Calculated properties

With HSE, we obtain for monoclinic C5FeSe5 (space group C2/c) (-1% biaxial strain in the (100) plane) an electron effective mass m* of 3.12 mₑ.